Cu7AgAu4 (C2/m) by DFT (r2SCAN) → Cu 3d partial density of states at the Fermi level per eV per Cu atom 0.091, Ag 4d partial density of states at the Fermi level per eV per Ag atom 0.037, Au 5d partial density of states at the Fermi level per eV per Au atom 0.069
PbFCl-type EuIF by hybrid DFT (HSE06) → computed band gap 3.36 eV
Fe$_{3}$Ca$_{8}$N$_{8}$ (C2/m, No. 12) by DFT (r2SCAN) → elastic shear modulus 48.4 GPa, E 122 GPa, Poisson coefficient 0.26, ρ$_{calc}$ 3.32 g cm⁻³, bulk modulus B 81.7 GPa, universal anisotropy factor A$_{U}$ 0.18
La2NiPt3As4 (P-4m2) by DFT (r2SCAN) → mean Bader atomic volume of lanthanum 21.1 Å³, mean Bader atomic volume of nickel 14.3 Å³, mean Bader atomic volume of platinum 21.4 Å³, mean Bader atomic volume of arsenic 17.9 Å³
SnPd$_{4}$Mg$_{2}$Y (R$\bar{3}$m, No. 166) by DFT (r2SCAN) → real part of the dielectric constant at a wavelength of 633 nm -8.7, ε$_{2}$ at 633 nm 13
InTi$_{6}$Ge (Amm2, No. 38) by DFT (r2SCAN) → plasma energy ħω_p 1.77 eV, Fermi-surface rms average of v$_{F}$ 1.53 ×10⁵ m/s, ρλ 27.2 ×10⁻¹⁶ Ω m², ω$_{p}$,min 1.27 eV, ω$_{p}$,max 2.11 eV, ρ × λ (best axis) 20.0 ×10⁻¹⁶ Ω m²
Au$_{2}$Ag$_{5}$Cu (Pbam, No. 55) by DFT (r2SCAN) → real part of the dielectric constant at a wavelength of 633 nm -14, ε$_{2}$ at 633 nm 2.2
Ir2InAl (P4/mmm) by DFT (r2SCAN) → mean Bader atomic volume of iridium 21.1 Å³, mean Bader atomic volume of indium 13.9 Å³, mean Bader atomic volume of aluminum 4.2 Å³